Computed values

With r2SCAN+rVV10, we obtain for a single W atom adsorbed on a pseudomorphic Zn bilayer on Cu(100) (remark: this method missed its lab check on metal adatoms; a lower site may have been missed; probably depends on the cell's size; functionals disagree on its spin; the added element's arrangement is assumed; one such structure, met by chance) an Ead from the free atom, after surface incorporation or rearrangement of -6.520 eV. Calculations on a single Ta adatom on Au(111) under 3% of biaxial compression with r2SCAN+rVV10 (remark: this method missed its lab check on metal adatoms; functionals disagree on its spin; one such structure, met by chance) yield an Ead from the free atom, after surface incorporation or rearrangement of -7.583 eV.